crystal & system & theory & remark & result \\
\hline
reaction Al(CH3)2Cl2* + CoCl* → Al(CH3)Cl2* + Co(CH3)Cl* on the Al/Co-terminated CoAl(110) surface & - & optB88-vdW//rev-vdW-DF2 & the same calculation in rev-vdW-DF2 missed its lab check; a bond is so stretched that an adsorbate may be little more than its pieces; a pose with a barely broken bond is lower; the program warned about an electronic state; further bonds break past the saddle & energy barrier measured from the isolated adsorbed reactants 0.81 eV \\
amorphous Si44O66 cell representing SiOₓ at x = 1.5 & reaction Si-Si + H2O → Si-OH + H-Si of one molecule with one Si-Si bond, at one 2.33 Å bond picked as typical, with the attacked Si bonded to 3 O and 1 Si, and the leaving Si to 1 O and 3 Si at angles of 104°, 108° and 114° to the bond, before the molecule comes & r²SCAN+rVV10 & the glass is a bond-switching model & attacked-Si Bader charge 2.25 e; partial charge (Bader) on the leaving Si 1.04 e \\
amorphous InGaZnO4 surface at a coverage of 6.9 OH per nm² & N atom (bonded to 2 C and Zr, and to Ga of the surface) of intact adsorbed Zr(NMe2)4, areal coverage of 0.86 per square nanometer & PBEsol ΔSCF on r²SCAN+rVV10 geometries & its lab check passed, but had no case like this; one small patch, and a learned potential made the glass; the surface is metastable, as it has a lower form; at best metastable, as a reacted form is lower & N 1s binding energy (referenced to the vacuum level of the adsorbate-free surface, calibrated to one measured line) 403.50 eV \\
RhCl2* → RhCl* + Cl* on Rh(111) precovered with 9.9 O/nm² & 1.01 nm² surface supercell & rev-vdW-DF2 & this method puts whole depositions too far uphill; the layer rearranges into a higher form than its reference, and a lower one may exist; the search may have missed a lower arrangement of the layer & ΔrE for separately adsorbed species 0.52 eV \\
OZn & Vac_Zn-H_i pair, charge +1, spin 1, about Cs symmetry, nucleus: O with 4 Zn at 1.95 to 1.99 Å, 3.04 Å from the atom with the most spin, mean of 2 alike & PBEsol on HSE06 geometries & - & ¹⁷O isotropic hyperfine coupling constant -0.76 MHz; oxygen-17 anisotropic hyperfine constant b, defined by A∥ = a + 2b -3.24 MHz; ¹⁷O NQCC -0.52 MHz; spin-up minus spin-down electron count in the atom's Voronoi cell 0.044 electrons \\
Ga2O3 with an amorphous structure & O atom (neighbours Ga at 1.82 Å (which has 5 O), Ga at 1.84 Å (4 O), Ga at 1.89 Å (4 O); 3.07 Å from the defect) at an O vacancy (charge +2; the missing O was bonded to 3 Ga; nearest metals Ga at 2.2 Å, Ga at 2.4 Å, Ga at 2.7 Å, Ga at 3.4 Å and Ga at 3.5 Å) & LAK on r²SCAN geometries & such values missed their lab check; a learned potential made the glass & ¹⁷O quadrupolar coupling constant C_Q 4.54 MHz; asymmetry parameter η of the electric field gradient tensor 0.64 \\
clean Si-Co-Si trilayer-terminated CoSi2(111) & surface Co atom (bonded to 7 Si, and to Al of the adsorbate; 0.6 Å below the adsorbate-free surface's top heavy atom) beside reacted AlMe2Cl (split into CH3AlCl (on Co and Si) and CH3 (on Si)), areal coverage of 0.91 per square nanometer & PBEsol ΔSCF on r²SCAN+rVV10 geometries & its lab check passed, but had no case like this; other products may be lower & Co 2p3/2 core-level shift with respect to the substrate line -0.03 eV \\
the gas-phase reaction Al(CH2CHCH2)I2 → AlI2 + CH2CHCH2 & - & r²SCAN+rVV10//PBE0-D3(BJ) & not checked against measurements & 298 K enthalpy of reaction 236.0 kJ/mol \\